Calculated properties

[ωB97M-V/SMD//B3LYP-D4] TaO(OH)2-OTaO(OH)2 (Ta2O5 cluster model), second transition state of Ta-O bond cleavage by H2O2 in aqueous solution, O-O bond of the H2O2 kept, 3 further explicit waters, etchant at 1 mol/L, a path on which the metal first binds the new group; at this point: H transfer: Ta-O Wiberg bond order (bond to the leaving group) = 0.80